First-principles data

transition-state theory on r2SCAN+rVV10 gives the reaction Mo(cht)(CO)3 → Mo(cht)(CO)2* + CO* (Mo(cht)(CO)3 = tricarbonyl(cycloheptatriene)molybdenum) on clean C54-TiSi2(001) surface (A = 1.57 nm², P = 10 Pa) (remark: this method missed its lab check on sticking probabilities; a lower, reacted state exists; a structure isn't fully relaxed; other bonds change too; the slab has a lower form) a decadic logarithm of the reverse reaction rate constant, k in s⁻¹, at 250 °C of 9.1.

transition-state theory on optB88-vdW//r2SCAN+rVV10 predicts that the reaction Hf(NMe2)4 → C8H23HfN4* + H* (by C-H scission; Hf(NMe2)4 = tetrakis(dimethylamido)hafnium) at a full inhibitor layer of thiophene (bound by thiophene → C4H3S* + ½ H2; 4.7 per nm²), less one molecule per cell, on Cu(111) (clean surface) (A = 1.48 nm², P = 10 Pa) (remark: not checked against measurements; a product has no bond to the surface, and might desorb; with estimated vibrations) has a decadic logarithm of the reverse reaction rate constant, k in s⁻¹, at 250 °C of 9.1.

transition-state theory on optB88-vdW//r2SCAN+rVV10 gives the reaction O-H* + RuCp2 → O-Ru(C5H5)* + CpH (RuCp2 = bis(cyclopentadienyl)ruthenium) on a-SiO2 with a surface OH coverage of 4.1 per nm² (A = 1.45 nm², P = 10 Pa) (remark: r2SCAN+rVV10 missed its lab check on sticking probabilities; includes a surface proton's move; one patch of a glass that a learned potential made; the reference surface relaxed to a lower form; the slab has a lower form) a decadic logarithm of the reverse reaction rate constant, k in s⁻¹, at 250 °C of 12.5.

transition-state theory on r2SCAN+rVV10 gives the reaction HfCp(NMe2)3 → C11H22HfN3* + H* (by C-H scission; HfCp(NMe2)3 = (cyclopentadienyl)tris(dimethylamido)hafnium) at a full inhibitor layer of methanethiol (bound by MeSH → CH3S* + ½ H2; 8.1 per nm²), less one molecule per cell, on W(110) (clean surface) (A = 1.48 nm², P = 10 Pa) (remark: not checked against measurements; a product has no bond to the surface, and might desorb; an unconfirmed saddle; the reference layer relaxed to a lower form; with estimated vibrations) a decadic logarithm of the reverse reaction rate constant, k in s⁻¹, at 250 °C of 1.6.

transition-state theory on rev-vdW-DF2//r2SCAN+rVV10 gives the reaction [C2H3O2]* + MoCl5 → Cl* + [C2H3O2]MoCl4* at a full inhibitor layer of acetic acid (bound by AcOH + OH* → C2H3O2* + H2O; 3.9 per nm²) on a-Ta2O5 with a surface OH coverage of 4.7 per nm² (A = 1.27 nm², P = 10 Pa) (remark: not checked against measurements; from a constrained structure, not a true saddle; in the adsorbed product the ligand only bridges to the surface; one patch of a glass that a learned potential made; other bonds change too; the slab has a lower form; with estimated vibrations) a decadic logarithm of the reverse reaction rate constant, k in s⁻¹, at 400 °C of 8.0.

transition-state theory on r2SCAN+rVV10 predicts that the reaction C6H13S* → C6H13* + S* at a full inhibitor layer of hexanethiol (bound by HexSH → C6H13S* + ½ H2; 5.7 per nm²) on bare Ru(0001) (1.57 nm² cell) (remark: this method missed its lab check on layers' densities and losses; the products may lie far above their lowest places) has a decadic logarithm of the reverse reaction rate constant, k in s⁻¹, at 250 °C of 10.2.

transition-state theory on rev-vdW-DF2//r2SCAN+rVV10 predicts that the reaction O-H* + Hf(NO3)4 → O-Hf(NO3)3* + HNO3 on a-Al2O3 with a surface OH coverage of 7.2 per nm² (A = 1.11 nm², P = 10 Pa) (remark: this method missed its lab check on sticking probabilities; one patch of a glass that a learned potential made; other bonds change too; the slab has a lower form) has a decadic logarithm of the reverse reaction rate constant, k in s⁻¹, at 250 °C of 10.6 and a log10 of the reactive sticking probability at 250 °C of 0.0.

transition-state theory on rev-vdW-DF2//r2SCAN+rVV10 predicts that the reaction RuCp2 → C10H9Ru* + H* (by C-H scission; RuCp2 = bis(cyclopentadienyl)ruthenium) on bare Mo(110) (1.12 nm² cell, gas at 10 Pa) (remark: this method missed its lab check on sticking probabilities; crowded by its periodic images) has a decadic logarithm of the reverse reaction rate constant, k in s⁻¹, at 250 °C of 4.5 and a log10 of the reactive sticking probability at 250 °C of 0.0.

transition-state theory on rev-vdW-DF2//r2SCAN+rVV10 gives the reaction MoCl5 → MoCl4* + Cl* at a full inhibitor layer of methanethiol (bound by MeSH → CH3S* + ½ H2; 6.2 per nm²) on TiN(100) (clean surface) (A = 1.78 nm², P = 10 Pa) (remark: not checked against measurements; from a constrained structure, not a true saddle; other bonds change too; the rate leaves out the wait in a deeper state, so may be far too fast; the top may be a constrained point on the way into the layer; with estimated vibrations) a decadic logarithm of the reverse reaction rate constant, k in s⁻¹, at 400 °C of 4.7.

transition-state theory on ωB97M-V//r2SCAN+rVV10 predicts that the reaction O-H* + HfCp(NMe2)3 → O-Hf(C5H5)(NMe2)2* + HNMe2 (HfCp(NMe2)3 = (cyclopentadienyl)tris(dimethylamido)hafnium) at a full inhibitor layer of iodoethane (bound by EtI → C2H5* + I*; 1.7 per nm²) on a-HfO2 with a surface OH coverage of 6.7 per nm² (A = 1.19 nm², P = 10 Pa) (remark: not checked against measurements; a spectator ligand has slipped on or left its metal; from a constrained structure, not a true saddle; one patch of a glass that a learned potential made; with estimated vibrations) has a decadic logarithm of the reverse reaction rate constant, k in s⁻¹, at 250 °C of 6.8.

transition-state theory on r2SCAN+rVV10 predicts that the reaction MoCl5 → MoCl4* + Cl* on hydroxylated m-ZrO2(-111) surface (4.5 bridging OH/nm²) (A = 1.33 nm², P = 10 Pa) (remark: this method missed its lab check on sticking probabilities; an unconfirmed saddle; other bonds change too; the saddle may be that of another motion; with estimated vibrations) has a decadic logarithm of the reverse reaction rate constant, k in s⁻¹, at 250 °C of 5.9.

transition-state theory on optB88-vdW//r2SCAN+rVV10 predicts that the reaction MoCl5 → MoCl4* + Cl* at a full inhibitor layer of acetylacetone (enol) (bound by Hacac + OH* → C5H7O2* + H2O; 2.8 per nm²) on wurtzite CoO(0001) with 5.7 bridging OH per nm² (a model of native cobalt oxide) (A = 1.40 nm², P = 10 Pa) (remark: not checked against measurements; a higher saddle may lie on the way; from a constrained structure, not a true saddle; its electronic state is in doubt; other bonds change too; this method nearly closes the oxide's gap; with estimated vibrations) has a decadic logarithm of the reverse reaction rate constant, k in s⁻¹, at 400 °C of 8.9.